1. Na6O2BrCl (Fm-3m): PBEsol direction-averaged optical dielectric constant 3.096, n∞ (orientational average) 1.760, birefringence (ne − no) 0.000
2. Ga6PN2As3 (P31m): PBEsol (remark: doubtful: it includes the strain energy of another functional's geometry) enthalpy of mixing ΔH_mix from the P3m1 end members Ga2PAs and Ga2NAs -18.54 meV atom⁻¹
3. LaIn3 (Pm-3m, #221): LDA electronic density of states near the Fermi level (within about 0.2 eV) 0.540 states/eV per atom, average Fermi velocity 4.795 10⁵ m/s
4. ZrTiSe4, sheet: LDA electronic density of states near the Fermi level (within about 0.4 eV) 0.207 states/eV per atom
5. VWN2 (Imm2, #44): r²SCAN unit-cell edge length a 2.813 Å, b 5.489 Å, cell length c 4.853 Å
6. SrCa3O4 (C2/m), (010) surface, 5.2 Å film: HSE06@PBE computed band gap 2.8 eV
7. AlIn3P2AsSb (Pm, #6), Zn-for-In substitution (next to 1 As, 1 P and 2 Sb), 8.33% Zn doping: r²SCAN unit-cell edge length a 7.267 Å, b 4.186 Å, cell length c 7.411 Å, average of the 4 shortest interatomic distances from the doping site 2.493 Å, volume change per atom -1.976 %
8. Pd3P2S8 (P-3m1, #164), two-dimensional (2D) nanosheet, N = 3 layers: LDA electron affinity 4.8 eV
9. PtSb, (10-10)-oriented film, thickness ≈ 11 Å, Sn substituted for the outermost Sb: PBE electronic density of states near the Fermi level (within about 0.2 eV) 0.453 states/eV per atom
10. ThAgPO (P4/nmm, #129), neutral interstitial F, 32-atom simulation cell: r²SCAN electronic density of states near the Fermi level (within about 0.4 eV) 0.210 states/eV per atom
11. B6P5N (P31m): PBEsol direction-averaged hole mass mh (harmonic mean) 0.384 m_0, GH 177.1 GPa, Hill-averaged Young's modulus 405.5 GPa, maximum zone-centre phonon frequency ω_max of the modelled cell 870.5 cm-1, enthalpy of mixing ΔH_mix from the P63mc end members BN and BP 167.8 meV atom⁻¹, Hill-averaged Poisson ratio 0.145
12. Cd2In3GaO8 (R-3m, #166): PBE mass per unit volume 6.606 g/cc, mean NN distance 2.126 Å, unit-cell edge length a 6.531 Å, cell length c 15.66 Å, avg. distance from In to its 6 NNs 2.203 Å, avg. distance from Ga to its 6 NNs 2.069 Å
13. LiZnSb (P63mc), (11-20) surface, 6.5 Å film: PBE electron affinity 4.0 eV
14. (11-20) SnGe4Si surface (P3m1, #156), 8.3 Å thick hydrogen-passivated film: rev-vdW-DF2 electron affinity 3.9 eV
15. SrCu2S2 (I4/mmm, #139), neutral S antisite on the Cu site, 45-atom cell, μi = μi(pure element): r²SCAN (remark: doubtful: it includes the strain energy of another functional's geometry) formation energy E_f 2.2 eV
16. GaAl3PSb3 (Amm2, #38): PBE+D4 V/N 27 A^3/atom